DFT results

r²SCAN run on RaSrInSbO6 in F-43m finished: splitting of the top two valence bands = 0.00 eV
r²SCAN run on RbSb2(C2O4)F5 in #19 finished: splitting of the top two valence bands = 0.00 eV
r²SCAN run on PbMg(SO4)2 in #12 finished: splitting of the top two valence bands = 0.00 eV
r²SCAN+rVV10 run on FrYTe2 in #166 finished: splitting of the top two valence bands = 0.00 eV